{"formula": "a regular Al-Sn bond near the interface of amorphous Al2O3 on SnO(001)", "case": "0.7 Å into the SnO from interface 1, total charge 0, reaction: Al-Sn + HF → Al-F + H-Sn", "xc": "HISS", "remark": "one path at one site in one model; may include a change elsewhere in the stack; more than one step, with one saddle converged; not checked against measurements", "relative energy of the transition state (zero: separated neutral site and HF gas molecule) [eV]": 1.62}
{"formula": "unbroken Al-O bond near the interface between amorphous Al2O3 and a single MoS2 layer", "case": "2.1 Å into the amorphous Al2O3 from interface 1, total charge 0, reaction: among the atoms of Al-O + HF, a step that breaks Al-O, Al-O, Al-O and O-H and forms Al-O, Al-O and O-H", "xc": "r2SCAN+rVV10", "remark": "one path at one site in one model; a more direct path may be much lower; may include a change elsewhere in the stack; not checked against measurements", "relative energy of the transition state (zero: separated neutral site and HF gas molecule) [eV]": 0.39}
{"formula": "O vacancy near the SiO2/polar-GaN interfaces", "case": "1.1 Å into the amorphous SiO2 from interface 2, the N face, (000-1), of GaN against SiO2, total charge 0, reaction: Si-Si + HF → Si-F + H-Si", "xc": "r2SCAN+rVV10", "remark": "one path at one site in one model; more than one step, with one saddle converged; not checked against measurements", "relative energy of the transition state (zero: separated neutral site and HF gas molecule) [eV]": 1.24}
{"formula": "near-interface regular Si–O bond, a-La2O3 on a-SiO2", "case": "2.7 Å into the amorphous SiO2 from interface 1, total charge 0, reaction: among the atoms of Si-O + HF, a step that breaks La-F, La-O, La-O, La-O, La-F, O-Si and O-H and forms La-O, La-O, La-O, La-O, La-H, O-H and Si-F", "xc": "hybrid DFT (HSE06)", "remark": "one path at one site in one model; a more direct path may be much lower; may include a change elsewhere in the stack; the top is that of the reactants' approach, before the bond breaks; not checked against measurements", "relative energy of the transition state (zero: separated neutral site and HF gas molecule) [eV]": -0.29}